Simulation summary

compound & symmetry & case & method & theoretical VBM–CBM gap [eV] \\
\hline
HfCoSi & Pnma & under +3.6% shear between [001] and [100] & DFT-r2SCAN & 0.00 \\
Bi₂CN₂O₂ & P6₃/mmc & - & SCAN & 2.06 \\